Computed values

BaAuGa2Sn (space group I4mm) was studied in r2SCAN, where its number of electrons in occupied 4p states per Ga atom equals 2.2, its occupied Ga 4p band center relative to the Fermi level equals -3.13 eV, its number of electrons in occupied 5s states per Sn atom equals 1.4, its occupied Sn 5s band center relative to the Fermi level equals -7.27 eV, its number of electrons in occupied 5p states per Sn atom equals 3.0 and its occupied Sn 5p band center relative to the Fermi level equals -2.71 eV.
ZrNb2B4 (space group Immm) was studied in r2SCAN, where its number of electrons in occupied 4d states per Zr atom equals 3.0, its occupied Zr 4d band center relative to the Fermi level equals -3.80 eV, its number of electrons in occupied 4d states per Nb atom equals 4.1, its occupied Nb 4d band center relative to the Fermi level equals -3.03 eV, its number of electrons in occupied 2p states per B atom equals 2.5 and its occupied B 2p band center relative to the Fermi level equals -4.49 eV.